Calculated properties

monoclinic NaBr·2H$_{2}$O (P2$_{1}$/c, monoclinic); r²SCAN+rVV10 shifted to the HSE06 gap; absorption threshold for vertical transitions at α = 1 μm⁻¹: 5.78 eV; computed onset energy in excess of the band gap E$_{g}$: 0.05 eV; absorption threshold for vertical transitions at α = 10 μm⁻¹: 6.43 eV; direct-transition absorption coefficient α(589 nm): 0.00 per μm; theoretical maximum power conversion efficiency of a 0.5 μm thick solar cell from direct absorption: 0.0 %
tetragonal Al$_{4}$Ru$_{5}$Si (P4/mmm, tetragonal); r²SCAN; Si-site V$_{zz}$: -0.64 ×10²¹ V/m²; (V$_{xx}$ − V$_{yy}$)/V$_{zz}$ at the Si site: 0.00
tetragonal La$_{4}$Sb$_{2}$Te (I$\bar{4}$2d, tetragonal); r²SCAN+rVV10; average partial charge on lanthanum by Bader partitioning: 1.27 e; average partial charge on antimony by Bader partitioning: -1.79 e; average partial charge on tellurium by Bader partitioning: -1.52 e
monoclinic O$_{8}$ScSe$_{2}$V (P2$_{1}$/c, monoclinic); r²SCAN; formation enthalpy: -2.0 eV/atom
monoclinic Cs$_{3}$GdP$_{2}$S$_{8}$ (P2$_{1}$, monoclinic); r²SCAN+rVV10; site-averaged Gd spin moment (incl. induced contributions): 7 μ_B
NbIBr3 (Immm); r²SCAN + SOC; magnitude of the valence-band spin splitting: 0.00 meV; valence-band spin-splitting coefficient α: 0.00 eV Å; SOC-induced conduction-band spin splitting: 0.00 meV; CB spin-splitting coefficient α: 0.00 eV Å
orthorhombic Au$_{8}$CrIn$_{2}$ (Immm, orthorhombic); r²SCAN; number of electrons in occupied 5p states per In atom: 2.4; occupied In 5p band center relative to the Fermi level: -4.09 eV
Sb2O2Se (I4/mmm); r²SCAN; number of electrons in occupied 5s states per Sb atom: 1.8; Sb 5s-band center vs. VBM (occupied states): -7.93 eV; number of electrons in occupied 5p states per Sb atom: 1.6; Sb 5p-band center vs. VBM (occupied states): -4.98 eV; number of electrons in occupied 2p states per O atom: 4.9; O 2p-band center vs. VBM (occupied states): -5.22 eV
Mg2ZrIr3 (Cmmm), 193Ir Mössbauer spectrum; r²SCAN; mean IS (vs. metallic Ir): 0.32 mm/s
orthorhombic GeTi$_{2}$Zr (Cmcm, orthorhombic); r²SCAN; magnitude of C$_{Q}$(Ti): 9.97 MHz; position of the highest-frequency peak in the titanium NQR spectrum: 2.10 MHz; Ge-site V$_{zz}$: -0.97 ×10²¹ V/m²; (V$_{xx}$ − V$_{yy}$)/V$_{zz}$ at the Ge site: 0.96; magnitude of C$_{Q}$(Ge): 4.58 MHz; position of the highest-frequency peak in the germanium NQR spectrum: 0.703 MHz
trigonal IrPd$_{2}$Te$_{6}$ (P$\bar{3}$1m, trigonal); r²SCAN+rVV10; Fermi-level density of states g(E$_{F}$) in the presence of SOC: 0.32 per eV per atom
orthorhombic Ru$_{4}$TiV$_{3}$ (Pmmm, orthorhombic); r²SCAN; magnetic moment: 0.3 μB/atom
trigonal Cl$_{6}$NaSnTb (P$\bar{3}$1c, trigonal); r²SCAN+rVV10 shifted to the HSE06 gap (remark: 4f levels left out); absorption threshold for vertical transitions at α = 1 μm⁻¹: 4.40 eV; computed onset energy in excess of the band gap E$_{g}$: 0.29 eV; absorption threshold for vertical transitions at α = 10 μm⁻¹: 4.57 eV; direct-transition absorption coefficient α(589 nm): 0.00 per μm; theoretical maximum power conversion efficiency of a 0.5 μm thick solar cell from direct absorption: 0.0 %
La3CuO6 (Cmc21); r²SCAN; m$_{e}$* (DOS): 10 m_e; conduction band effective density of states N$_{c}$ at 300 K: 7.9e+20 cm^-3; gap to the next-higher conduction band in the same spin channel: 0.00 eV; energy separation to the opposite-spin conduction band minimum: 3.40 eV; m$_{h}$: 4.7 m_e; valence-band density-of-states effective mass: 5.1 m_e
Sr3Mn2RuO9 (P-3m1); r²SCAN+U; number of electrons in occupied 3d states per Mn atom: 4.8; occupied Mn 3d band center relative to the Fermi level: -4.46 eV; number of electrons in occupied 4d states per Ru atom: 5.6; occupied Ru 4d band center relative to the Fermi level: -4.94 eV; number of electrons in occupied 2p states per O atom: 5.1; occupied O 2p band center relative to the Fermi level: -3.41 eV
trigonal CaCl$_{9}$Cs$_{3}$Ge$_{2}$ (P$\bar{3}$m1, trigonal); r²SCAN+rVV10 shifted to the HSE06 gap; refractive index at 589 nm (E ⊥ c): 2.04; refractive index at 589 nm for light polarized along c: 2.03
SmPtF₇ (P2₁/c); r²SCAN shifted to the HSE06 gap; zero-frequency electronic refractive index: 1.62; optical dielectric constant: 2.61; optical constant n at 589 nm: 1.63; long-wavelength Δn: 0.013; optical birefringence at 589 nm: 0.014; Abbe's number: 49
orthorhombic IrMg$_{2}$ (Cmcm, orthorhombic); r²SCAN; imaginary part of the interband dielectric function at 3 eV: 12; imaginary part of the interband dielectric function at 5 eV: 6.6
tetragonal MnRuSi$_{2}$Y (I$\bar{4}$m2, tetragonal); r²SCAN; average imaginary part of the interband relative permittivity (800–2500 nm): 23
monoclinic PuTe$_{6}$Tl$_{3}$Y$_{2}$ (C2/m, monoclinic); r²SCAN+rVV10; computed smallest valence-to-conduction band separation at the same k-point: 0.65 eV; computed fundamental gap including spin–orbit effects: 0.43 eV
K2Pd(CO3)2 (C2/m); r²SCAN; number of electrons in occupied 2p states per O atom: 4.8; O 2p-band center vs. VBM (occupied states): -4.00 eV
Y2ZnGa3 (Pmm2); r²SCAN; mean Bader atomic volume of yttrium: 16.5 Å^3; mean Bader atomic volume of zinc: 20.3 Å^3; mean Bader atomic volume of gallium: 22.7 Å^3
CdTe (P42/mnm); r²SCAN shifted to the HSE06 gap + SOC; zero-frequency electronic refractive index: 2.61; optical dielectric constant: 6.81; optical constant n at 589 nm: 2.90; long-wavelength Δn: 0.029; optical birefringence at 589 nm: 0.034; absorption threshold for vertical transitions at α = 1 μm⁻¹: 1.53 eV [observed: CdTe (F-43m): refractive index = 2.67 (infrared); CdTe (cubic, F-43m): electronic permittivity = 7.2]
orthorhombic PdPt$_{3}$ (Cmmm, orthorhombic); r²SCAN; volume-normalised absorption cross-section of a small spherical particle in water over 400–700 nm: 11 μm²/μm³; volume-normalised absorption cross-section of a small spherical particle in water over 700–1350 nm: 1.9 μm²/μm³